Relaxed structures from a DFT study of vanadium (V, which isn't a vacancy) on C's site in SiC (P63mc)

They can include metastable forms and reference structures, such as a clean host or a free molecule. Learned potentials proposed many of the starting structures, and made any amorphous part.

A periodic cell (C47Si48V, charge +3, atomic moments summing to 1.5 μB), relaxed in r2SCAN with forces of up to 0.48 eV/Å left:
96
Lattice="0 0 10.0772 9.2335 5.3309 0 0 10.6619 0" pbc="T T T"
Si 4.609 2.661 0.001
Si 3.063 5.34 0.003
Si 4.61 7.972 0.005
Si 6.155 10.644 0.003
Si 9.21 10.668 0.005
V 1.191 0.686 1.293
C 1.546 2.656 1.904
C 4.627 2.672 1.888
C 3.078 5.316 1.888
C 6.17 5.349 1.869
C 1.533 7.949 1.893
C 4.597 7.992 1.893
C 7.65 8.015 1.893
C 9.221 10.645 1.893
C 3.073 10.673 1.904
C 6.141 10.67 1.889
C 7.717 13.33 1.87
Si 4.626 4.438 2.532
Si 7.668 4.426 2.516
Si 3.088 7.075 2.54
Si 6.128 7.115 2.535
Si 7.671 9.799 2.539
Si 6.155 12.448 2.532
Si 9.226 12.411 2.536
Si 3.144 1.815 2.602
Si 1.534 4.464 2.552
Si 4.633 9.758 2.552
Si 9.123 7.292 2.708
Si 1.641 9.586 2.708
C 1.532 4.438 4.429
C 4.612 4.435 4.412
C 7.708 4.45 4.394
C 3.072 7.095 4.422
C 6.143 7.109 4.419
C 4.61 9.769 4.429
C 7.68 9.775 4.422
C 6.147 12.439 4.412
C 9.228 12.427 4.419
C 3.072 1.774 4.452
C 9.208 7.136 4.509
C 1.55 9.737 4.509
Si 3.077 5.323 5.05
Si 6.14 5.333 5.028
Si 6.148 10.665 5.05
Si 7.689 13.313 5.028
Si 1.543 2.68 5.078
Si 4.624 2.67 5.059
Si 9.224 5.325 5.057
Si 1.535 7.942 5.085
Si 4.604 7.988 5.053
Si 7.646 8.02 5.084
Si 3.093 10.657 5.078
Si 9.22 10.655 5.053
C 4.607 2.66 6.935
C 3.063 5.319 6.931
C 6.134 5.316 6.906
C 9.208 5.316 6.934
C 1.53 7.967 6.946
C 4.601 7.987 6.933
C 7.665 8.003 6.946
C 6.138 10.655 6.931
C 9.218 10.653 6.933
C 7.671 13.315 6.906
C 1.525 2.662 6.956
C 3.069 10.651 6.956
Si 1.52 0.877 7.519
Si 6.144 3.547 7.547
Si 7.646 6.222 7.51
Si 9.211 14.171 7.51
Si 3.078 3.552 7.554
Si 1.525 6.195 7.571
Si 4.598 6.21 7.55
Si 3.066 8.86 7.553
Si 6.128 8.884 7.571
Si 9.207 8.886 7.553
Si 7.677 11.538 7.55
Si 4.616 11.55 7.553
C 1.523 0.879 9.445
C 6.139 3.544 9.448
C 4.589 6.211 9.449
C 7.598 6.229 9.392
C 7.673 11.529 9.449
C 9.194 14.127 9.392
C 3.084 3.562 9.451
C 1.521 6.205 9.466
C 3.067 8.85 9.45
C 6.134 8.876 9.466
C 9.198 8.893 9.45
C 4.627 11.552 9.451
Si 9.012 5.203 9.845
Si 1.522 2.785 10.016
Si 3.173 10.588 10.016
Si 6.1 5.317 10.057
Si 1.522 7.977 10.072
Si 7.669 7.991 10.072
Si 7.655 13.286 10.058

A periodic cell (C47Si48V, charge +4, atomic moments summing to 0.8 μB), relaxed in r2SCAN with forces of up to 0.27 eV/Å left:
96
Lattice="0 0 10.0772 9.2335 5.3309 0 0 10.6619 0" pbc="T T T"
V 1.293 11.404 1.315
C 1.515 2.631 1.884
C 4.63 2.674 1.884
C 3.07 5.309 1.886
C 6.162 5.346 1.871
C 1.523 7.941 1.89
C 4.586 7.983 1.888
C 7.636 8.01 1.889
C 9.208 10.64 1.887
C 3.042 10.658 1.884
C 6.131 10.666 1.886
C 7.71 13.324 1.872
Si 4.616 4.441 2.539
Si 1.517 4.475 2.549
Si 3.079 7.072 2.543
Si 6.118 7.112 2.539
Si 7.663 9.793 2.543
Si 6.153 12.438 2.539
Si 9.219 12.404 2.54
Si 7.604 4.389 2.55
Si 4.634 9.736 2.55
Si 3.173 12.492 2.618
Si 9.085 7.271 2.708
Si 1.605 9.567 2.71
C 1.529 4.429 4.424
C 4.61 4.435 4.415
C 7.698 4.444 4.405
C 3.067 7.093 4.422
C 6.138 7.108 4.42
C 4.6 9.771 4.424
C 7.676 9.771 4.422
C 6.146 12.436 4.415
C 9.225 12.424 4.421
C 3.075 1.775 4.454
C 9.206 7.126 4.503
C 1.542 9.739 4.506
Si 3.074 5.322 5.05
Si 6.133 5.337 5.04
Si 6.146 10.662 5.05
Si 7.689 13.304 5.04
Si 1.539 2.676 5.078
Si 4.63 2.673 5.065
Si 9.216 5.32 5.064
Si 1.531 7.939 5.087
Si 4.599 7.985 5.053
Si 7.64 8.017 5.086
Si 3.088 10.655 5.08
Si 9.215 10.651 5.053
C 4.61 2.662 6.937
C 3.062 5.321 6.929
C 6.136 5.319 6.915
C 9.206 5.315 6.936
C 1.528 7.97 6.948
C 4.603 7.988 6.93
C 7.666 7.999 6.946
C 6.14 10.653 6.929
C 9.22 10.654 6.93
C 7.675 13.316 6.915
C 1.526 2.66 6.959
C 3.068 10.653 6.96
Si 1.514 0.873 7.51
Si 3.083 3.557 7.545
Si 4.599 6.211 7.55
Si 7.65 6.221 7.52
Si 3.068 8.856 7.547
Si 9.204 8.89 7.546
Si 4.622 11.553 7.545
Si 9.213 14.177 7.521
Si 6.148 3.549 7.551
Si 1.525 6.197 7.568
Si 6.13 8.884 7.567
Si 7.679 11.539 7.55
C 3.097 3.572 9.447
C 4.599 6.214 9.449
C 7.622 6.23 9.409
C 3.072 8.854 9.446
C 9.204 8.895 9.445
C 7.681 11.537 9.45
C 4.642 11.559 9.446
C 9.206 14.151 9.412
C 6.146 3.549 9.45
C 1.526 6.208 9.463
C 6.139 8.88 9.463
C 1.547 11.554 9.452
Si 9.059 5.234 9.875
Si 1.537 2.793 9.966
Si 3.189 10.596 9.966
Si 4.619 2.667 10.071
Si 3.069 5.347 10.076
Si 6.112 5.319 10.057
Si 1.526 7.977 10.069
Si 4.617 7.974 10.076
Si 7.671 7.996 10.068
Si 6.165 10.647 10.076
Si 9.214 10.673 10.076
Si 7.663 13.296 10.057

A periodic cell (C47Si48V, charge +4, atomic moments summing to 2.2 μB), relaxed in r2SCAN with forces of up to 0.16 eV/Å left:
96
Lattice="0 0 10.0772 9.2335 5.3309 0 0 10.6619 0" pbc="T T T"
Si 3.068 5.345 0.001
Si 4.618 7.971 0.001
Si 6.162 10.646 0.001
Si 9.212 10.675 0.001
V 1.399 0.808 1.315
C 1.501 2.67 1.907
C 4.635 2.676 1.884
C 3.071 5.312 1.888
C 6.157 5.342 1.879
C 1.522 7.923 1.885
C 4.588 7.982 1.889
C 7.622 8.019 1.885
C 3.062 10.627 1.907
C 9.206 10.643 1.889
C 6.134 10.666 1.889
C 7.704 13.323 1.879
Si 4.615 4.444 2.541
Si 3.082 7.069 2.542
Si 6.115 7.107 2.539
Si 7.663 9.796 2.542
Si 6.155 12.436 2.541
Si 9.213 12.404 2.539
Si 3.189 1.842 2.622
Si 7.601 4.388 2.561
Si 1.52 4.49 2.553
Si 4.648 9.732 2.553
Si 9.075 7.29 2.687
Si 1.616 9.546 2.687
C 1.526 4.433 4.426
C 4.606 4.434 4.419
C 7.686 4.437 4.416
C 3.064 7.093 4.423
C 6.135 7.104 4.421
C 4.601 9.767 4.426
C 7.674 9.769 4.423
C 6.143 12.434 4.419
C 9.22 12.423 4.421
C 3.076 1.776 4.455
C 9.201 7.115 4.489
C 1.528 9.742 4.489
Si 6.13 5.334 5.044
Si 7.685 13.303 5.044
Si 1.534 2.676 5.068
Si 4.63 2.673 5.069
Si 3.071 5.322 5.053
Si 9.208 5.316 5.058
Si 1.526 7.94 5.079
Si 4.597 7.983 5.054
Si 7.638 8.013 5.079
Si 3.084 10.652 5.068
Si 6.144 10.661 5.053
Si 9.212 10.651 5.054
C 4.609 2.661 6.94
C 3.063 5.322 6.931
C 6.136 5.319 6.923
C 9.208 5.316 6.936
C 1.527 7.972 6.945
C 4.603 7.986 6.931
C 7.668 7.998 6.945
C 6.14 10.653 6.931
C 9.217 10.655 6.931
C 7.675 13.315 6.923
C 1.524 2.663 6.95
C 3.068 10.649 6.95
Si 1.522 0.878 7.494
Si 3.081 3.558 7.544
Si 7.651 6.223 7.519
Si 3.069 8.855 7.545
Si 9.203 8.892 7.545
Si 4.622 11.55 7.544
Si 9.215 14.175 7.519
Si 6.147 3.548 7.557
Si 1.525 6.196 7.566
Si 4.599 6.211 7.555
Si 6.128 8.883 7.566
Si 7.678 11.538 7.555
C 1.512 0.873 9.433
C 3.093 3.567 9.446
C 7.625 6.23 9.428
C 3.073 8.849 9.445
C 9.2 8.898 9.445
C 4.636 11.557 9.446
C 9.208 14.149 9.428
C 6.146 3.548 9.455
C 1.525 6.205 9.461
C 4.599 6.21 9.453
C 6.137 8.88 9.461
C 7.678 11.539 9.453
Si 9.087 5.246 9.798
Si 1.534 2.8 9.97
Si 3.192 10.59 9.971
Si 4.617 2.665 10.072
Si 6.111 5.315 10.068
Si 1.53 7.97 10.071
Si 7.668 8.001 10.071
Si 7.659 13.296 10.068

A periodic cell (C47Si48V, charge +1), relaxed in r2SCAN:
96
Lattice="0 0 10.0772 9.2335 5.3309 0 0 10.6619 0" pbc="T T T"
Si 0.017 5.339 0.004
Si 6.178 5.341 0
Si 1.557 7.999 0.016
Si 3.095 10.669 0.004
Si 6.169 10.673 0.016
C 1.689 2.75 1.782
C 0.022 5.337 1.892
C 3.116 5.353 1.883
C 6.194 5.351 1.912
C 1.558 8.003 1.903
C 4.598 8.029 1.872
C 7.716 8.021 1.917
C 0.034 10.664 1.917
C 3.095 10.674 1.891
C 6.172 10.671 1.903
C 4.656 13.346 1.883
C 7.715 13.29 1.872
Si 0.2 1.891 2.225
Si 1.575 4.483 2.503
Si 4.636 4.452 2.535
Si 0.028 7.105 2.529
Si 3.086 7.117 2.528
Si 6.091 7.163 2.487
Si 4.629 9.796 2.53
Si 3.133 12.446 2.503
Si 6.168 12.438 2.528
Si 7.712 15.018 2.487
Si 1.573 9.772 2.553
Si 7.713 9.8 2.553
V 8.098 6.452 3.711
C 3.052 1.767 4.392
C 1.52 4.421 4.392
C 4.617 4.441 4.421
C 0.013 7.113 4.422
C 3.093 7.093 4.42
C 6.13 7.112 4.404
C 1.579 9.735 4.445
C 4.629 9.78 4.422
C 7.683 9.824 4.446
C 6.152 12.455 4.419
C 7.687 15.077 4.403
Si 1.456 2.616 4.961
Si 4.604 2.669 5.037
Si 0.006 5.343 5.047
Si 3.076 5.316 5.037
Si 3.092 10.657 5.047
Si 6.145 5.322 5.079
Si 1.561 7.972 5.059
Si 4.62 8.005 5.053
Si 6.148 10.69 5.059
Si 7.705 13.323 5.053
Si 7.647 8.094 5.178
Si 0.062 10.569 5.177
C 1.504 2.642 6.883
C 0.013 5.335 6.932
C 3.083 5.332 6.917
C 6.172 5.338 6.942
C 1.55 7.988 6.942
C 4.622 8.003 6.939
C 3.09 10.667 6.932
C 6.155 10.672 6.942
C 4.622 13.327 6.916
C 7.705 13.325 6.939
C 7.678 8.028 7.015
C 0.021 10.628 7.014
Si 3.083 3.554 7.511
Si 0.006 3.569 7.569
Si 1.552 6.217 7.567
Si 4.624 6.224 7.561
Si 7.708 6.225 7.567
Si 0.016 8.855 7.598
Si 3.081 8.89 7.564
Si 6.14 8.91 7.598
Si 1.557 11.544 7.569
Si 7.703 11.547 7.565
Si 4.623 11.558 7.566
Si 6.165 14.216 7.561
C 3.118 3.574 9.4
C 1.561 0.901 9.458
C 0.024 3.564 9.458
C 1.558 6.225 9.461
C 4.638 6.232 9.457
C 7.714 6.229 9.468
C 0.016 8.878 9.484
C 3.083 8.897 9.455
C 6.16 8.898 9.484
C 7.71 11.545 9.455
C 4.633 11.56 9.461
C 6.179 14.224 9.457
Si 1.599 2.698 9.998
Si 3.101 5.341 10.066
Si 4.615 8.012 10.07
Si 7.707 8.006 10.073
Si 0.017 10.664 10.073
Si 4.639 13.338 10.066
Si 7.709 13.315 10.07

A periodic cell (C47Si48V, charge +1, atomic moments summing to 1.6 μB), relaxed in r2SCAN with forces of up to 0.50 eV/Å left:
96
Lattice="0 0 10.0772 9.2335 5.3309 0 0 10.6619 0" pbc="T T T"
Si 0.012 5.341 0.003
Si 1.559 7.994 0.015
Si 4.621 8.005 0.005
Si 3.095 10.664 0.003
Si 6.166 10.677 0.015
Si 7.706 13.323 0.005
C 1.71 2.762 1.767
C 0.032 0.03 1.92
C 0.015 5.343 1.889
C 6.151 5.326 1.871
C 3.106 5.356 1.877
C 1.562 8.002 1.9
C 4.632 8.014 1.891
C 7.739 8.006 1.92
C 3.098 10.666 1.889
C 6.174 10.676 1.9
C 4.654 13.336 1.877
C 7.72 13.328 1.891
Si 0.235 1.911 2.226
Si 4.622 4.443 2.511
Si 1.571 4.489 2.5
Si 0.024 7.117 2.527
Si 3.099 7.116 2.526
Si 6.14 7.105 2.491
Si 1.576 9.768 2.546
Si 4.638 9.786 2.528
Si 7.71 9.805 2.546
Si 3.136 12.44 2.5
Si 6.175 12.45 2.526
Si 7.686 15.089 2.491
V 8.239 6.533 3.843
C 3.04 1.759 4.385
C 1.507 4.416 4.385
C 4.612 4.437 4.405
C 7.701 4.455 4.422
C 0.013 7.122 4.42
C 3.101 7.079 4.418
C 6.172 7.104 4.422
C 1.614 9.7 4.435
C 4.637 9.775 4.42
C 7.67 9.872 4.435
C 6.144 12.469 4.417
Si 1.376 2.57 4.933
Si 4.587 2.668 5.03
Si 3.067 5.301 5.03
Si 0.008 5.352 5.044
Si 3.102 10.655 5.044
Si 6.126 5.311 5.078
Si 1.574 7.953 5.058
Si 4.628 7.998 5.053
Si 6.138 10.711 5.058
Si 7.703 13.332 5.053
Si 7.613 8.195 5.199
Si 0.132 10.489 5.198
C 1.493 2.636 6.881
C 0.005 5.334 6.931
C 3.076 5.327 6.909
C 6.16 5.331 6.941
C 1.547 7.984 6.943
C 4.62 7.998 6.938
C 3.085 10.661 6.931
C 6.151 10.671 6.943
C 4.614 13.323 6.909
C 7.7 13.326 6.938
C 7.669 8.028 7.024
C 0.017 10.62 7.023
Si 3.072 3.548 7.498
Si 0.004 3.564 7.571
Si 1.547 6.212 7.564
Si 4.613 6.22 7.558
Si 7.7 6.22 7.57
Si 0.011 8.849 7.606
Si 3.08 8.884 7.566
Si 6.133 8.908 7.606
Si 1.552 11.545 7.571
Si 7.697 11.548 7.566
Si 4.616 11.557 7.564
Si 6.156 14.208 7.558
C 3.117 3.574 9.388
C 4.628 6.232 9.449
C 6.175 14.215 9.449
C 1.56 0.9 9.46
C 0.023 3.563 9.46
C 1.553 6.222 9.457
C 7.704 6.222 9.467
C 0.017 8.875 9.49
C 3.088 8.89 9.458
C 6.157 8.901 9.49
C 4.628 11.558 9.457
C 7.707 11.552 9.458
Si 1.603 2.7 9.993
Si 3.095 5.339 10.061
Si 6.156 5.329 10.063
Si 7.705 8.002 10.071
Si 0.012 10.665 10.071
Si 4.634 13.334 10.061

A periodic cell (C47Si48V, charge -1), relaxed in r2SCAN:
96
Lattice="0 0 10.0772 9.2335 5.3309 0 0 10.6619 0" pbc="T T T"
Si 0.002 5.332 0.009
Si 1.549 7.986 0.024
Si 4.612 8.005 0.018
Si 7.69 8.002 0
Si 0.003 10.655 0
Si 3.08 10.663 0.009
Si 6.152 10.675 0.025
Si 7.699 13.319 0.017
C 1.711 2.765 1.735
C 0.005 5.335 1.893
C 6.141 5.322 1.873
C 3.096 5.35 1.877
C 1.559 7.992 1.907
C 4.628 8.012 1.899
C 7.716 8.016 1.895
C 0.027 10.67 1.895
C 3.084 10.664 1.893
C 6.162 10.681 1.907
C 4.642 13.333 1.878
C 7.713 13.329 1.899
Si 0.217 1.903 2.18
Si 4.616 4.442 2.516
Si 1.56 4.47 2.51
Si 7.686 4.451 2.516
Si 0.016 7.109 2.533
Si 3.097 7.109 2.535
Si 6.159 7.096 2.516
Si 4.625 9.787 2.534
Si 3.112 12.444 2.51
Si 6.165 12.455 2.535
Si 1.554 9.767 2.554
Si 7.697 9.79 2.554
V 8.372 6.612 3.909
C 3.014 1.765 4.39
C 1.497 4.394 4.39
C 4.61 4.438 4.407
C 7.694 4.442 4.417
C 0.006 7.11 4.425
C 3.099 7.071 4.424
C 6.155 7.107 4.417
C 1.603 9.68 4.443
C 4.622 9.779 4.425
C 7.645 9.876 4.443
C 6.133 12.475 4.424
Si 1.235 2.491 4.894
Si 4.564 2.666 5.021
Si 0 5.335 5.034
Si 3.052 5.286 5.021
Si 4.635 7.992 5.045
Si 3.081 10.66 5.034
Si 7.7 13.345 5.045
Si 6.156 5.331 5.058
Si 1.568 7.944 5.056
Si 6.125 10.713 5.056
Si 7.62 8.172 5.217
Si 0.114 10.509 5.216
C 1.483 2.633 6.886
C 4.604 2.662 6.907
C 3.069 5.322 6.907
C 6.158 5.332 6.934
C 1.541 7.972 6.945
C 4.608 7.998 6.939
C 3.074 10.659 6.93
C 6.135 10.676 6.946
C 9.23 10.66 6.93
C 7.691 13.319 6.939
C 7.643 8.048 7.055
C 0.019 10.592 7.054
Si 3.053 3.539 7.492
Si 1.54 6.203 7.562
Si 4.61 6.217 7.552
Si 7.705 6.225 7.551
Si 0.006 8.835 7.614
Si 3.07 8.882 7.565
Si 6.115 8.914 7.614
Si 9.23 8.887 7.571
Si 1.539 11.546 7.57
Si 7.688 11.544 7.565
Si 4.603 11.559 7.563
Si 6.15 14.211 7.552
C 3.12 3.578 9.379
C 4.624 6.233 9.448
C 6.171 14.215 9.448
C 0.012 3.563 9.458
C 1.546 6.214 9.459
C 7.697 6.221 9.462
C 0.009 8.856 9.494
C 3.075 8.887 9.461
C 6.136 8.906 9.494
C 7.695 11.546 9.461
C 1.553 11.556 9.458
C 4.616 11.559 9.459
Si 1.6 2.701 9.981
Si 4.626 2.676 10.064
Si 3.092 5.334 10.064
Si 6.155 5.33 10.071

A periodic cell (C47Si48V, charge -1, atomic moments summing to 1.2 μB), relaxed in r2SCAN with forces of up to 0.11 eV/Å left:
96
Lattice="0 0 10.0772 9.2335 5.3309 0 0 10.6619 0" pbc="T T T"
Si 0.008 0.03 0.022
Si 0.002 5.335 0.01
Si 1.545 7.995 0.025
Si 4.612 8.002 0.014
Si 7.725 7.988 0.022
Si 3.082 10.662 0.009
Si 6.157 10.669 0.025
Si 7.697 13.321 0.014
C 1.716 2.767 1.778
C 0 5.333 1.897
C 3.093 5.35 1.88
C 6.135 5.319 1.871
C 1.553 7.992 1.908
C 4.608 8.006 1.893
C 7.668 8.033 1.921
C 0.018 10.62 1.922
C 3.08 10.661 1.896
C 6.159 10.676 1.908
C 4.641 13.331 1.88
C 7.7 13.315 1.893
Si 0.168 1.874 1.981
Si 4.611 4.439 2.513
Si 1.56 4.469 2.513
Si 0.01 7.111 2.53
Si 3.087 7.108 2.528
Si 6.134 7.104 2.511
Si 4.624 9.781 2.53
Si 3.111 12.444 2.513
Si 6.16 12.447 2.528
Si 7.681 15.088 2.511
Si 1.549 9.761 2.561
Si 7.688 9.789 2.561
V 8.341 6.595 3.797
C 3.036 1.765 4.394
C 1.508 4.412 4.394
C 4.611 4.439 4.41
C 7.695 4.447 4.411
C 0.008 7.116 4.424
C 3.098 7.082 4.424
C 6.16 7.106 4.411
C 4.628 9.777 4.424
C 6.143 12.469 4.424
C 1.593 9.703 4.455
C 7.661 9.856 4.456
Si 1.303 2.53 4.889
Si 4.578 2.666 5.026
Si 0.004 5.341 5.039
Si 3.059 5.298 5.026
Si 4.637 7.996 5.044
Si 3.088 10.66 5.039
Si 7.705 13.345 5.045
Si 6.155 5.33 5.06
Si 1.566 7.958 5.06
Si 6.136 10.704 5.061
Si 7.639 8.139 5.224
Si 0.095 10.543 5.222
C 1.487 2.636 6.873
C 4.607 2.662 6.91
C 0.001 5.333 6.93
C 3.071 5.324 6.91
C 6.16 5.333 6.933
C 1.542 7.979 6.948
C 4.614 7.998 6.937
C 3.08 10.662 6.93
C 6.142 10.673 6.949
C 7.695 13.324 6.938
C 7.656 8.037 7.055
C 0.016 10.608 7.054
Si 3.055 3.54 7.5
Si 0.004 3.561 7.575
Si 1.541 6.208 7.568
Si 4.611 6.218 7.555
Si 7.699 6.222 7.574
Si 0.006 8.845 7.619
Si 3.074 8.885 7.568
Si 6.124 8.91 7.62
Si 1.547 11.549 7.575
Si 7.693 11.546 7.568
Si 4.608 11.557 7.568
Si 6.151 14.211 7.555
C 3.108 3.571 9.388
C 4.619 6.229 9.447
C 6.165 14.213 9.447
C 0.018 3.576 9.454
C 1.544 6.22 9.462
C 7.684 6.213 9.466
C 0.005 8.872 9.497
C 3.076 8.888 9.462
C 6.147 8.896 9.497
C 7.697 11.547 9.462
C 1.567 11.554 9.454
C 4.62 11.554 9.462
Si 1.579 2.689 10.014
Si 4.622 2.671 10.066
Si 3.085 5.332 10.066
Si 6.148 5.327 10.071

A periodic cell (C47Si48V, charge -3), relaxed in r2SCAN with forces of up to 0.52 eV/Å left:
96
Lattice="0 0 10.0772 9.2335 5.3309 0 0 10.6619 0" pbc="T T T"
Si 0 0.016 0.021
Si 1.526 2.658 0.022
Si 7.708 7.989 0.021
C -0.001 0.002 1.933
C 1.536 2.663 1.936
C 4.633 2.674 1.871
C 0.001 5.324 1.873
C 3.094 5.34 1.871
C 6.163 5.335 1.872
C 1.539 7.979 1.87
C 4.601 8.006 1.869
C 7.697 7.994 1.934
C 3.072 10.666 1.874
C 6.14 10.67 1.869
C 7.695 13.308 1.869
Si 3.094 1.788 2.516
Si 4.628 4.449 2.52
Si 1.557 4.451 2.516
Si -0.001 7.093 2.519
Si 3.077 7.109 2.523
Si 6.136 7.118 2.511
Si 1.538 9.752 2.514
Si 4.604 9.78 2.52
Si 7.676 9.784 2.512
Si 6.155 12.438 2.523
Si 7.694 15.082 2.512
Si 9.232 7.107 2.849
C 1.614 4.532 4.381
C 4.652 4.463 4.409
C 0.001 7.068 4.41
C 3.079 7.109 4.412
C 6.035 7.128 4.374
C 1.582 9.665 4.377
C 4.583 9.793 4.411
C 7.621 9.865 4.376
C 6.157 12.438 4.412
C 3.192 12.458 4.381
C 7.652 14.99 4.375
Si 1.736 2.781 5.014
Si 0.003 5.258 5.032
Si 3.127 5.361 5.034
Si 6.228 5.372 5.033
Si 1.54 7.94 5.036
Si 4.568 8.027 5.035
Si 7.478 8.117 5
Si 3.018 10.7 5.033
Si 6.107 10.691 5.036
Si 7.696 13.269 5.034
Si 4.667 13.355 5.034
Si 9.228 15.746 5.001
V 9.223 7.104 5.715
C 4.635 2.676 6.922
C 0.001 5.349 6.91
C 3.096 5.34 6.922
C 6.137 5.32 6.916
C 1.539 7.977 6.924
C 4.601 8.007 6.926
C 3.094 10.654 6.908
C 6.14 10.672 6.924
C 7.696 13.309 6.926
C 1.604 2.703 6.964
C 7.634 8.03 6.957
C -0.001 10.593 6.957
Si 0.007 3.583 7.505
Si 1.548 6.206 7.537
Si 4.622 6.23 7.542
Si 7.67 6.204 7.501
Si 0.005 8.887 7.549
Si 3.064 8.887 7.54
Si 6.16 8.887 7.548
Si 1.568 11.54 7.506
Si 7.69 11.537 7.54
Si 4.611 11.564 7.537
Si 6.169 14.215 7.542
Si 3.082 3.555 7.553
C 1.532 0.893 9.441
C 0.001 3.545 9.44
C 1.543 6.208 9.438
C 4.625 6.229 9.441
C 7.702 6.224 9.437
C 3.067 8.891 9.439
C 7.694 11.537 9.439
C 4.609 11.559 9.438
C 6.168 14.218 9.441
C 3.089 3.56 9.467
C 0.001 8.876 9.464
C 6.149 8.889 9.463
Si 4.624 2.674 10.067
Si 0.001 5.315 10.063
Si 3.089 5.332 10.067
Si 6.168 5.338 10.061
Si 1.534 7.986 10.065
Si 4.61 8.007 10.065
Si 3.065 10.671 10.063
Si 6.145 10.663 10.064
Si 7.7 13.315 10.065

A periodic cell (C47Si48V, charge -3, atomic moments summing to 1.6 μB), relaxed in r2SCAN with forces of up to 0.32 eV/Å left:
96
Lattice="0 0 10.0772 9.2335 5.3309 0 0 10.6619 0" pbc="T T T"
Si 1.512 2.645 0.013
Si 4.603 2.658 0.026
Si 3.067 5.32 0.026
Si 1.517 7.973 0
Si 3.054 10.641 0.006
Si 6.126 10.653 0
Si 9.204 10.651 0.006
C 7.562 8 1.771
C 9.173 15.879 1.778
C 1.49 2.631 1.892
C 3.043 5.308 1.902
C 6.133 5.316 1.871
C 1.508 7.971 1.886
C 4.568 7.974 1.884
C 3.049 10.624 1.882
C 6.12 10.645 1.887
C 9.189 10.651 1.882
C 4.585 13.307 1.902
C 7.653 13.293 1.885
Si 9.038 7.003 2.257
Si 1.472 4.42 2.531
Si 4.595 4.428 2.519
Si 3.04 7.082 2.539
Si 6.108 7.096 2.505
Si 4.587 9.748 2.526
Si 7.667 9.738 2.528
Si 1.497 9.759 2.526
Si 3.037 12.39 2.522
Si 6.116 12.417 2.54
Si 9.2 12.421 2.524
Si 7.661 15.067 2.508
V 0.818 2.233 4.061
C 1.49 4.487 4.402
C 4.663 4.468 4.388
C 3.096 7.067 4.426
C 6.187 7.122 4.391
C 1.563 9.691 4.404
C 4.614 9.757 4.413
C 7.639 9.83 4.405
C 3.096 12.373 4.398
C 9.222 12.44 4.412
C 6.131 12.469 4.427
C 7.721 15.117 4.394
Si 0.071 0.116 4.974
Si 6.197 5.352 5.012
Si 1.552 7.955 5.028
Si 4.64 7.983 5.022
Si 7.841 7.992 4.966
Si 3.057 10.623 5.027
Si 6.13 10.689 5.028
Si 9.19 10.66 5.028
Si 7.696 13.348 5.023
Si 4.579 2.718 5.082
Si 3.107 5.27 5.084
Si 2.215 3.057 5.495
C 6.157 5.329 6.916
C 1.539 7.98 6.916
C 4.621 8.002 6.912
C 7.691 8.006 6.925
C 0.006 10.649 6.926
C 3.071 10.657 6.926
C 6.143 10.667 6.916
C 9.227 10.657 6.927
C 7.702 13.325 6.912
C 3.09 5.378 6.987
C 4.664 13.311 6.986
C 1.554 2.673 7.157
Si 7.706 6.224 7.517
Si 0.006 8.877 7.523
Si 3.073 8.874 7.545
Si 6.154 8.892 7.522
Si 7.683 11.548 7.545
Si 3.133 3.584 7.613
Si 1.538 6.221 7.57
Si 4.628 6.24 7.565
Si 9.218 8.88 7.575
Si 1.528 11.537 7.573
Si 4.62 11.544 7.569
Si 6.181 14.212 7.566
C 7.68 6.209 9.416
C 3.058 8.865 9.444
C 6.11 8.896 9.411
C 7.668 11.54 9.444
C 9.221 14.169 9.413
C 3.088 3.558 9.505
C 1.521 6.198 9.464
C 4.613 6.215 9.462
C 9.201 8.886 9.466
C 1.523 11.518 9.464
C 4.59 11.543 9.464
C 6.151 14.212 9.462
Si 7.637 7.997 10.015
Si 9.208 15.942 10.018
Si 6.152 5.327 10.072
Si 4.596 7.989 10.075
Si 7.679 13.309 10.076
